Calculated properties

Crystal  Case  Method  Remark  Thermochemical threshold energy at 0 K [eV]
gas-phase loss of neutral bis(trimethylsilyl)amido from AsH2(hmds) on electron-impact ionization, giving AsH2⁺ and 2 e⁻  hmds: bis(trimethylsilyl)amido  ωB97M-V//ωB97X-D3(BJ)  not checked against measurements  12.21
the gas-phase dissociative electron attachment e⁻ + BMe2(dmp) → BMe2 + dmp⁻  dmp: 3-dimethylaminopropyl  CCSD(T)//ωB97X-D3(BJ)  not checked against measurements  4.95
gas-phase dissociative ionization e⁻ + Zr(NMe2)3(O2CH) → Zr(NMe2)3 + O2CH⁺ (rearranged) + 2 e⁻  -  r²SCAN-D4//ωB97X-D3(BJ)  not checked against measurements  13.14
gas-phase dissociative electron attachment e⁻ + VHEt3 → VEt3⁻ (rearranged) + H  -  r²SCAN-D4//ωB97X-D3(BJ)  not checked against measurements  1.59